Simulation summary

Task: estimate the r2SCAN meta-GGA result for HfZr5N6(100) (#12) (13.8 Å thin film).
Answer: calculated electronic band gap 0.00 eV

Task: estimate the DFT (PBEsol) result for the (001) surface of Ru2Rh (C2/c) (8.5 Å film).
Answer: WF 5.21 eV

Task: estimate the SCAN result for Sb substituting for Si (site 4 of 6) in Ge2Si3 (Cm) (1 in 18) (remark: doubtful: it includes the strain energy of another functional's geometry).
Answer: ΔE_sub 1.20 eV

Q: What does DFT (PBEsol) give for InAl3O6 (Cm)?
A: The volumetric mass density is 4.575 g/cm³, the ⟨dNN⟩ is 1.823 Å, the a-axis length is 12.24 Å, the cell parameter along the b axis is 3.047 Å, the unit cell dimension c is 5.825 Å and the angle β between the conventional lattice vectors a and c is 103.0 deg.

Q: What does r2SCAN+D3(BJ) give for substitutional Lu on the Hf site (Lu(Hf)) in CdI2-type hafnium(IV) telluride (with 25% lutetium)?
A: The mean density of states in a window of roughly ±0.4 eV centred on EF is 0.227 states/eV per atom.

Task: estimate the DFT-LDA result for a sheet of W2SSe2Te (Cm) (1 layer) (remark: doubtful: it includes the strain energy of another functional's geometry).
Answer: heat of formation -0.52 eV/atom

Q: What does DFT-LDA give for a 2D sheet of VSe2 (vanadium(IV) selenide) (#164) (2L)?
A: The mean density of states in a window of roughly ±0.2 eV centred on EF is 0.772 states/eV per atom and the largest local magnetic moment (spin contribution) is 0.001 μB.

Q: What does DFT (PBEsol) give for the (110) surface of chalcopyrite CdSiAs2 (I-42d) (6.3 Å film) (remark: doubtful: it includes the strain energy of another functional's geometry)?
A: The surface energy γ is 0.65 J m⁻².

Task: estimate the DFT (PBE) result for pseudobrookite-type magnesium dititanate(001) (5.0 Å thin film).
Answer: valence band maximum below the vacuum level 5.96 eV

Task: estimate the DFT-LDA result for GeSiO4(010) (#65) (12.3 Å thin film).
Answer: valence band maximum below the vacuum level 7.97 eV

Task: estimate the DFT (PBE) result for the (10-10) surface plane of MnBi (manganese bismuthide) (#194) (11.2 Å thin film).
Answer: WF 4.27 eV

Q: What does r2SCAN meta-GGA give for cubic antiperovskite Ba3NBi?
A: The a-axis length is 5.543 Å, the volumetric mass density is 6.190 g/cm³, the ⟨dNN⟩ is 3.001 Å and the avg. distance from Bi to its 12 NNs is 3.920 Å.

Task: estimate the DFT (PBE) result for the (001) surface of CuP2 (P21/c) (7.0 Å film).
Answer: ⟨dNN⟩ 2.214 Å, film thickness (nucleus to nucleus) 5.910 Å and minimum nearest-neighbour distance 2.150 Å

Q: What does revTPSS give for substitutional Pb on the In site (Pb(In)) in In4Sb3As (#215) (1 out of 16) (remark: doubtful: it includes the strain energy of another functional's geometry)?
A: The ΔE_sub is 0.79 eV.

Q: What does DFT (PBEsol) give for In2AlAs2Sb(11-20) (#156) (8.7 Å thin film)?
A: The surface energy γ is 0.55 J m⁻².

Measurements on ZnO (P63mc) find an ionisation energy of 7.82 eV (photothreshold).
Task: estimate the DFT (PBEsol) result for the (110) surface plane of ZnO (zinc(II) oxide) (#216) (8.1 Å thin film).
Answer: valence band maximum below the vacuum level 5.99 eV

Task: estimate the SevenNet-0 (machine-learned potential) result for HfZrO4 (hafnium zirconate) (#65).
Answer: average volume per atom 13.0 Å3/atom

Q: What does LAK give for substitutional Ni on the Fe site (Ni(Fe)) in BaFe2Al9 (#191) (1 out of 4)?
A: The mean density of states in a window of roughly ±0.4 eV centred on EF is 0.415 states/eV per atom.

Task: estimate the DFT (PBE) result for ZnAlInSe4 (#82).
Answer: bulk elastic modulus 34 GPa

Q: What does HSE06@PBE give for Cs2RbGa9 (#119) (remark: doubtful: the k-points may have missed a band edge, or a crossing of bands)?
A: The calculated electronic band gap is 0.37 eV.

Task: estimate the TPSS result for substitutional Ge on the Sb site (Ge(Sb)) in InAlNSb (#160) (1 out of 7) (remark: doubtful).
Answer: mean density of states in a window of roughly ±0.4 eV centred on EF 0.226 states/eV per atom

Task: estimate the PBE+D3(BJ) result for Ga3AsSb2(100) (#119) (6.3 Å thin film).
Answer: calculated electronic band gap 0.00 eV

Task: estimate the PBE0@PBE result for a sheet of In4Ga2SeS5.
Answer: calculated electronic band gap 3.13 eV

Q: What does DFT (PBE) give for PbBi(110) (#123) (10.0 Å thin film)?
A: The surface energy γ is 0.32 J m⁻².